First-principles data

When LaScZnIn [P4₂/mmc] is calculated with HSE06, the energy of formation is -0.3 eV/atom.

We ran MACE-MPA-0 (machine-learned potential) on Ge₂SbTe₃ [P2₁/m] (remark: doubtful: it includes the strain energy of another functional's geometry) and found that its energy of formation is 0.0 eV/atom.